Computed values

* (2×1) Si(100) with one hydrogen atom chemisorbed on each atom of the surface dimers, etch step (*Si)2(*SiH)SnH + HCl(g) → (*Si)2SnHCl + *SiH2 (HCl breaking the Sn-Si dimer bond; Sn in place of the reacting Si atom), 1.18 nm² surface cell: rev-vdW-DF2//r2SCAN+rVV10 (remark: not checked against measurements) E_ads of the reactant (negative if bound) -0.14 eV, reaction energy ΔEr (product relative to isolated reactants) -0.61 eV
* amorphous SiO2 surface with 4.1 fluorine atoms per square nanometer, etch step (*O)2SiF2 + HCl(g) → (*O)SiClF2 + *OH (HCl breaking the Si-O back bond), reacting Si: initial d(Si-F) = 1.56, 1.58 Å, d(Si-O) = 1.60, 1.61 Å, 1.61 Å bond broken, 1.45 nm² supercell: HSE06-D3(BJ)//r2SCAN+rVV10 with a ωB97M-V cluster correction (remark: not checked against measurements; one patch of a glass that a learned potential made; one site of one small amorphous model; the surface is metastable, as it has a lower form) E_ads of the reactant (negative if bound) -0.30 eV, reaction energy ΔEr (product relative to isolated reactants) 0.23 eV